First-principles data

hydroxylated hexagonal La2O3(0001) (10.0 OH/nm²), O atom (in C4H13N2OTi; bonded to H and Ti; accepting an H bond from O) of the adsorbed product of the step O-Ti(NMe2)3* + H2O → O-Ti(NMe2)2(OH)* + HNMe2 (earlier: Ti(NMe2)4 binds at O-H and loses NMe2 as HNMe2), adsorbed at a surface density of 0.83 × 10¹⁴ per cm² by r2SCAN on r2SCAN+rVV10 geometries (remark: one of several forms of this termination; the surface is metastable, as it has a lower form; the product may have lower forms; a little less sure, as it converged slowly) -> Bader charge of O (with the core hole, counting its charge) -0.79 e, adsorbate's gain of Bader electrons with the core hole (which overstates the charge transfer) 0.18
monoclinic ZrO2 (#14), copper substitutional on zirconium, defect charge of -1 by DFT (r2SCAN) (remark: the ground state's spin is unsure) -> Bader charge of O (mean over 2 atoms 3.1 Å from the defect's centre) -1.31 e, Bader charge of Zr (one atom 3.2 Å from the defect's centre) 2.66 e, Bader charge of Zr (one atom 3.5 Å from the defect's centre) 2.66 e, Bader charge of Zr (mean over 3 atoms 3.6 Å from the defect's centre) 2.66 e, Bader charge of Zr (mean over 2 atoms 4.1 Å from the defect's centre) 2.67 e
α-cristobalite SiO2(101) surface with 2.4 OSi(CH3)3 and 2.4 OH groups per nm², surface O atom (bonded to 2 Si, and to S of the adsorbate; 2.7 Å below the adsorbate-free surface's top heavy atom) beside adsorbed atomic S, adsorbed at a surface density of 0.61 × 10¹⁴ per cm² by r2SCAN on r2SCAN+rVV10 geometries (remark: one of several forms of this termination; at best metastable, as a reacted form is lower) -> Bader charge of O (ground state) -1.45 e, Bader charge of O (with the core hole, counting its charge) -0.89 e
alpha-Al2O3, lanthanum substitutional on aluminum complexed with an oxygen self-interstitial, charge -2, atom: O with 4 Al at 1.86 to 1.90 Å and 4 O at 2.19 to 2.40 Å, part of the defect by DFT (r2SCAN) -> Bader charge of O (ground state) -1.66 e, change in the Bader charge of O (from the perfect crystal) 0.01 e
alpha-quartz GeO2 (#152), nitrogen substitutional on oxygen complexed with a nitrogen substitutional on oxygen, defect charge of 0 by DFT (r2SCAN) -> Bader charge of O (mean over 2 atoms 3.6 Å from the defect's centre) -1.26 e, Bader charge of O (one atom 3.8 Å from the defect's centre) -1.26 e, Bader charge of O (one atom 4.3 Å from the defect's centre) -1.26 e, Bader charge of Ge (one atom 4.8 Å from the defect's centre) 2.52 e, Bader charge of O (one atom 5.2 Å from the defect's centre) -1.26 e, Bader charge of O (one atom 5.3 Å from the defect's centre) -1.26 e
monoclinic HfO2, nitrogen substitutional on oxygen complexed with a copper interstitial defect, charge state 0, at the O site coordinated by 4 Hf at 2.14–2.25 Å by DFT (r2SCAN) -> Bader charge of O (one atom 2.9 Å from the defect's centre) -1.30 e, Bader charge of Hf (one atom 3.1 Å from the defect's centre) 2.63 e, Bader charge of O (one atom 3.3 Å from the defect's centre) -1.29 e, Bader charge of O (one atom 3.4 Å from the defect's centre) -1.35 e, Bader charge of O (one atom 3.5 Å from the defect's centre) -1.35 e, Bader charge of Hf (one atom 3.6 Å from the defect's centre) 2.62 e